[r²SCAN] m-hafnium oxide, point defect C_i, in the q = +2 charge state (remark: such values missed their lab check): initial-state O 1s binding-energy shift from the perfect crystal (one atom 4.4 Å from the defect's centre) = 0.73 eV
[r²SCAN] wurtzite ZnO (P63mc), Na on Zn's site next to S on O's site, charge +3 (remark: such values missed their lab check): initial-state O 1s binding-energy shift from the perfect crystal (mean over 2 atoms 1.5 Å from the defect's centre) = 2.54 eV, initial-state O 1s binding-energy shift from the perfect crystal (one atom 2.5 Å from the defect's centre) = 0.08 eV, initial-state O 1s binding-energy shift from the perfect crystal (one atom 3.3 Å from the defect's centre) = 0.82 eV, initial-state O 1s binding-energy shift from the perfect crystal (one atom 4.0 Å from the defect's centre) = 1.64 eV, initial-state O 1s binding-energy shift from the perfect crystal (mean over 2 atoms 4.1 Å from the defect's centre) = 1.33 eV